Computed values

We ran WC on a sheet of HfPt3S3Te4Se (remark: doubtful: it includes the strain energy of another functional's geometry) and found that its mixing enthalpy ΔH_mix with respect to HfPt3S3Se5 and HfPt3S3Te5 in the same 2D structure is 9.333 meV/atom.